Computed values

* Nb₂Ti₃C₄ (C2/m): r2SCAN compression modulus 223 GPa